| Crystal | Symmetry | Functional | ρλ along the worst axis [×10⁻¹⁶ Ω m²] |
|---|---|---|---|
| AlNiZr₂ | P2₁/m | r²SCAN | 29.9 |
| La₂Mg₂Y₃ | Cmmm | r²SCAN | 183 |
| Cu₄TiZn₃ | P4/mmm | r²SCAN | 15.1 |
| CuPt₂Si₄ | Cc | r²SCAN | 41.4 |
| In₄Rh₂Sc₅ | Pbam | r²SCAN | 35.0 |
| VRh4Ge2 | R-3m | r²SCAN | 42.4 |
| Pt₄RuSc₅ | P4/mmm | r²SCAN | 11.3 |
| Cu₂IrNi₂Zn₂ | C2/m | r²SCAN | 17.8 |
| Zr2NiP2 | P63/mmc | r²SCAN | 55.2 |
| HfZn₃Zr | Cmcm | r²SCAN | 32.1 |
| Y4Ni3C5 | C2/m | r²SCAN | 43.1 |
| TaV2Pt | P42/mmc | r²SCAN | 19.2 |
| CrCuTe₄ | P2/m | r2SCAN+rVV10 | 192 |
| Ba₂Ga₄GePd₃ | P4̄m2 | r²SCAN | 62.8 |
| MgSi | Pnma | r²SCAN | 41.1 |
| Pt₅Sc₂Zn | Pbam | r²SCAN | 70.0 |